Calculated properties

formula & case & theory & remark & thermodynamic threshold (T = 0 K) [eV] \\
\hline
gas-phase dissociative electron attachment e⁻ + Si(tBu)Cl2 → SiCl2⁻ + tBu & - & PBE0-D3(BJ)//ωB97X-D3(BJ) & not checked against measurements & 0.44 \\
dissociation of an isolated WFCl$_{2}$ molecule into WFCl and Cl⁻ upon capture of a free electron & - & PBE0-D3(BJ)//ωB97X-D3(BJ) & not checked against measurements; includes a large, rough spin-orbit shift; a ground state's spin is unsure & 0.95 \\
reaction SnF$_{2}$I(g) + e⁻ → SnF$_{2}$⁺(g) + I(g) + 2e⁻ & - & r2SCAN-D4//ωB97X-D3(BJ) & not checked against measurements & 11.63 \\
the gas-phase dissociative electron attachment e⁻ + InMe3(OH2) → InMe2(OH2) + CH3⁻ & - & PBE0-D3(BJ)//ωB97X-D3(BJ) & not checked against measurements & 2.76 \\
the gas-phase ion-pair formation e⁻ + BClBr2 → BClBr⁺ + Br⁻ + e⁻ & - & PBE0-D3(BJ)//ωB97X-D3(BJ) & not checked against measurements & 8.27 \\
the gas-phase dissociative ionization e⁻ + RuF2(CO) → RuF(CO)⁺ + F + 2 e⁻ & - & r2SCAN-D4//ωB97X-D3(BJ) & not checked against measurements; a ground state's spin is unsure & 13.25 \\
gas-phase ion-pair formation e⁻ + AlMe2(Me-amd) → AlMe(Me-amd)⁺ + CH3⁻ + e⁻ & Me-amd: N,N'-dimethylacetamidinato & ωB97M-V//ωB97X-D3(BJ) & not checked against measurements & 8.47 \\
gas-phase reaction e + In(SH) → In⁺ + SH + 2e & - & ωB97M-V//ωB97X-D3(BJ) & not checked against measurements & 8.95 \\
dissociative electron ionisation of an isolated AsOBr3 molecule into AsBr3⁺, atomic oxygen and 2 outgoing electrons & - & ωB97M-V//ωB97X-D3(BJ) & not checked against measurements & 12.67 \\
gas-phase dissociative ionization e⁻ + SnMe(OMe)3 → Sn(OMe)3⁺ + CH3 + 2 e⁻ & - & B2GP-PLYP-D3(BJ)//ωB97X-D3(BJ) & not checked against measurements & 10.34 \\
gas-phase ion-pair dissociation e⁻ + C$_{2}$H$_{6}$ → C$_{2}$H$_{5}$⁺ + H⁻ + e⁻ & parent molecule: ethane & PBE0-D3(BJ)//ωB97X-D3(BJ) & not checked against measurements & 11.70 \\
reaction SiCl$_{2}$I$_{2}$(g) + e⁻ → SiCl$_{2}$I⁺(g) + I(g) + 2e⁻ & - & B2GP-PLYP-D3(BJ)//ωB97X-D3(BJ) & not checked against measurements & 10.54 \\
ionizing electron–RhBr(CO)$_{2}$ collision producing RhBr(CO) + CO⁺ + 2e in the gas phase & - & PBE0-D3(BJ)//ωB97X-D3(BJ) & not checked against measurements & 15.93 \\
dissociation of an isolated PH$_{2}$Cl molecule into PHCl and H⁻ upon capture of a free electron & - & r2SCAN-D4//ωB97X-D3(BJ) & not checked against measurements & 2.43 \\
gas-phase dissociative electron attachment e⁻ + ZnEt2(thf) → ZnEt(thf)⁻ (as loosely held pieces) + C2H5 & thf: tetrahydrofuran & PBE0-D3(BJ)//ωB97X-D3(BJ) & not checked against measurements & 2.00 \\
gas-phase ion-pair formation e⁻ + n-C4H10 → C2H5⁺ + C2H5⁻ + e⁻ & parent molecule: butane & B2GP-PLYP-D3(BJ)//ωB97X-D3(BJ) & not checked against measurements & 12.01 \\